Simulation summary

According to AM05, BeCd3S4 (beryllium cadmium sulfide) [I-42m, #121] has a harmonic average of the effective mass of holes over crystal directions of 0.384 mₑ.
At the DFT-r2SCAN level, AlGaNb2O8 (aluminum gallium niobium oxide) [Cm, #8] shows a V/N of 12 Å³ per atom.